formula, case, method, remark, result
"hafnium-doped c-SrTiO3 (Pm-3m) (Hf on 12.5% of Ti sites, 2.1×10²¹ Hf atoms per cm³)", "periodic neutral impurities, r2SCAN lattice of the undoped host, spin-orbit coupling neglected", TASK on r2SCAN geometries, not checked against measurements; forms that distort the whole host were lower, "valence-band shift ΔEv relative to the undoped crystal, aligned at the host cores -0.045 eV; spectral weight PKm(k) of the valence band edge state 99 %; Hf-projected weight of the valence-band edge 0.0 %; doping-induced conduction band edge shift (aligned at the host cores) 0.060 eV; Bloch character retained by the conduction band edge 68 %; proportion of the CBM wavefunction residing on Hf 0.3 %"
"diamond:As (Fd-3m host, 1.56% As occupancy of the C sites, 2.8×10²¹ dopants per cm³)", "periodic neutral impurities, r2SCAN lattice of the undoped host, spin-orbit coupling neglected", TASK on r2SCAN geometries, not checked against measurements, "valence-band shift ΔEv relative to the undoped crystal, aligned at the host cores -0.002 eV; spectral weight PKm(k) of the valence band edge state 98 %; As-projected weight of the valence-band edge 2.2 %; doping-induced conduction band edge shift (aligned at the host cores) -0.209 eV; Bloch character retained by the conduction band edge 97 %; proportion of the CBM wavefunction residing on As 7.5 %"
InGaZnO4 (R3m) with Tl on 6.25% of the Ga sites (7.7×10²⁰ cm⁻³), "crystal with Ga and Zn in separate layers, periodic array of neutral dopants, at the undoped r2SCAN lattice, no spin-orbit coupling", LAK on r2SCAN geometries, not checked against measurements, "valence-band shift ΔEv relative to the undoped crystal, aligned at the host cores 0.017 eV; spectral weight PKm(k) of the valence band edge state 97 %; Tl-projected weight of the valence-band edge 0.1 %; doping-induced conduction band edge shift (aligned at the host cores) -0.111 eV; Bloch character retained by the conduction band edge 97 %; proportion of the CBM wavefunction residing on Tl 6.5 %"
"InP:Ga (F-43m, N_Ga = 3.1×10²⁰ cm⁻³, 1.56% of In sites)", "periodically repeated neutral impurity, at the pure host's r2SCAN+rVV10 lattice constants, SOC not included", r2SCAN, not checked against measurements, "valence-band shift ΔEv relative to the undoped crystal, aligned at the host cores -0.004 eV; spectral weight PKm(k) of the valence band edge state 100 %; Ga-projected weight of the valence-band edge 0.2 %; doping-induced conduction band edge shift (aligned at the host cores) -0.017 eV; Bloch character retained by the conduction band edge 99 %; proportion of the CBM wavefunction residing on Ga 1.1 %"
InN (P63mc) with O on 6.25% of the N sites (2.0×10²¹ cm⁻³), "periodic array of neutral dopants, at the undoped r2SCAN lattice, no spin-orbit coupling", HSE06 on r2SCAN geometries, not checked against measurements, "valence-band shift ΔEv relative to the undoped crystal, aligned at the host cores -0.087 eV; spectral weight PKm(k) of the valence band edge state 89 %; O-projected weight of the valence-band edge 0.5 %; doping-induced conduction band edge shift (aligned at the host cores) -0.397 eV; Bloch character retained by the conduction band edge 97 %; proportion of the CBM wavefunction residing on O 2.7 %"